Simulation summary

amorphous InGaZnO4 (cooled at 3 K/ps), O atom (bonded to 1 Ga and 3 Zn; 3.40 Å from the defect) at an O vacancy holding one H (charge +1; as H on metal; the missing O was bonded to 2 In and 1 Zn; nearest metals Zn at 2.1 Å, In at 2.1 Å, In at 2.1 Å, Ga at 3.0 Å and Zn at 3.5 Å)
functional: LAK on r²SCAN geometries
remark: such values missed their lab check; a learned potential made the glass; the sign means little, as η is near 1
C_Q (e²qQ/h) of ¹⁷O: -3.58 MHz

amorphous In-Ga-Zn oxide (In:Ga:Zn = 1:1:2), O atom (bonded to 2 In and 2 Zn; 3.16 Å from the defect) at an O vacancy holding one H (charge +1; as H on metal; the missing O was bonded to 1 In, 1 Ga and 1 Zn; nearest metals Ga at 1.6 Å, In at 2.1 Å, Zn at 2.4 Å, Zn at 3.2 Å and Zn at 3.3 Å)
functional: r2SCAN
remark: such values missed their lab check; a learned potential made the glass
C_Q (e²qQ/h) of ¹⁷O: 2.33 MHz
asymmetry parameter η of the electric field gradient tensor: 0.48

amorphous multicomponent oxide with In, Ga and Zn cations in a mole ratio of 1:3:2, O atom (bonded to 2 In and 2 Zn at 1.98 to 2.21 Å), sample 2, generated by quenching, no defect introduced
functional: LAK on r²SCAN geometries
remark: such values missed their lab check; a learned potential made the glass
C_Q (e²qQ/h) of ¹⁷O: 2.52 MHz

amorphous In-Ga-Zn oxide (In:Ga:Zn = 3:1:2), O atom (bonded to 1 In and 3 Zn at 1.89 to 2.15 Å), defect-free, quenched sample 1
functional: LAK on r²SCAN geometries
remark: such values missed their lab check; a learned potential made the glass
C_Q (e²qQ/h) of ¹⁷O: -0.37 MHz